{"compound": "Ba2Nb6O15(TeO3)2", "space_group": "C2/m", "system": "(001) surface, outermost layer half a plane of O, subsurface Ba, from the bulk band edges", "method": "HSE06", "IP [eV]": 6.62}
{"compound": "CsTiF4", "space_group": "P4/nmm", "system": "(001) surface, ending in half a plane of Cs over Cs, from the bulk band edges", "method": "HSE06", "IP [eV]": 3.43}
{"compound": "Rb3PO4", "space_group": "Pnma", "system": "(010) surface, ending in Rb over O, from the bulk band edges", "method": "HSE06", "IP [eV]": 4.49}
{"compound": "CdAl4Sb4S", "space_group": "R3m", "system": "(11-20) surface, ending in CdAl4Sb4S over CdAl4Sb4S, from the bulk band edges", "method": "HSE06", "IP [eV]": 5.20}
{"compound": "KSb2Se4", "space_group": "P-1", "system": "(10-1) surface, outermost layer K, subsurface Se, from the bulk band edges", "method": "r2SCAN+rVV10", "IP [eV]": 4.22}
{"compound": "BaSrZn2O2Se2", "space_group": "P3m1", "system": "(11-20) surface, outermost layer BaSrZn2O2Se2, subsurface BaSrZn2O2Se2, from the bulk band edges", "method": "HSE06", "IP [eV]": 4.90}
{"compound": "ZnSiO3", "space_group": "Ibam", "system": "(100) surface, ending in O over Si and 2 O, from the bulk band edges", "method": "HSE06", "IP [eV]": 9.39}
{"compound": "ZnIrF6", "space_group": "R-3", "system": "(0001) surface, outermost layer 3 F, subsurface Ir, from the bulk band edges", "method": "r²SCAN", "IP [eV]": 8.45}
{"compound": "Ag2Ga2Se3S", "space_group": "C2", "system": "(20-1) surface, outermost layer Se, subsurface Ga, from the bulk band edges", "method": "r²SCAN", "IP [eV]": 5.83}
{"compound": "GeSiO4", "space_group": "P3121", "system": "(0001) surface, outermost layer O, subsurface Ge, from the bulk band edges", "method": "HSE06", "IP [eV]": 11.32}
{"compound": "CaMn2P2", "space_group": "I4/mmm", "system": "(101) surface, outermost layer P, subsurface Mn, from the bulk band edges", "method": "r²SCAN", "IP [eV]": 4.67}
{"compound": "Tb3Cu3Sb4", "space_group": "I-43d", "system": "(211) surface, outermost layer Cu, subsurface Sb, from the bulk band edges", "method": "r²SCAN", "remark": "4f levels left out", "IP [eV]": 5.08}
{"compound": "AgBS2", "space_group": "C2/c", "system": "(11-1) surface, ending in S over B, from the bulk band edges", "method": "r2SCAN+rVV10", "IP [eV]": 5.61}
{"compound": "fresnoite-type K2V3O8", "system": "(100) surface, outermost layer O, subsurface K, from the bulk band edges", "method": "r2SCAN+U", "IP [eV]": 5.25}
{"compound": "Ba2PdF6", "space_group": "Cmce", "system": "(100) surface, outermost layer half a plane of Pd, subsurface 2 F, from the bulk band edges", "method": "r²SCAN", "IP [eV]": 7.20}
{"compound": "InF3", "space_group": "R-3c", "system": "(0001) surface, ending in half a plane of F over In, from the bulk band edges", "method": "HSE06", "IP [eV]": 12.86}
{"compound": "K2(OH)Br", "space_group": "P21/m", "system": "(012) surface, ending in H (out of KHBr) over O, K, KBr (out of KHBr) and KHBr, from the bulk band edges", "method": "r²SCAN", "IP [eV]": 5.31}
{"compound": "Ba4TiP4", "space_group": "P-43n", "system": "(100) surface, outermost layer 2 Ba, subsurface 2 P (out of Ba4P2), Ti, Ba4P2, 2 Ba, 2 P, 4 P, 2 Ba, 3 Ti, 2 Ba and 6 P, from the bulk band edges", "method": "HSE06", "IP [eV]": 2.58}
{"compound": "BaMo2(P2O7)2", "space_group": "C2/c", "system": "(010) surface, outermost layer 2 O (out of 6 O), subsurface half a plane of Ba, 2 P, 4 O (out of 6 O) and 2 O, from the bulk band edges", "method": "r2SCAN+U", "IP [eV]": 5.38}
{"compound": "FeIn3Ti2O10", "space_group": "P21", "system": "(101) surface, outermost layer O, subsurface 2 O, from the bulk band edges", "method": "r2SCAN+U", "IP [eV]": 6.84}
{"compound": "ZnSb2F12", "space_group": "P-1", "system": "(001) surface, ending in F over F, F and Sb, from the bulk band edges", "method": "r2SCAN+rVV10", "IP [eV]": 11.20}
{"compound": "YZr2F11", "space_group": "Ibam", "system": "(112) surface, outermost layer half a plane of F, subsurface F, from the bulk band edges", "method": "r²SCAN", "IP [eV]": 10.95}
{"compound": "MoTe2", "space_group": "P-6m2", "system": "(0001) surface, outermost layer Te, subsurface Mo, Te, Te, Mo, Te and Te, from the bulk band edges", "lab value": "MoTe2 (P63/mmc): ionisation energy = 4.9 eV ((0001) face, photoemission)", "method": "HSE06", "IP [eV]": 5.12}
{"compound": "La6WO12", "space_group": "R-3", "system": "(0001) surface, outermost layer 3 O, subsurface 3 O and 3 La, from the bulk band edges", "method": "HSE06", "IP [eV]": 6.43}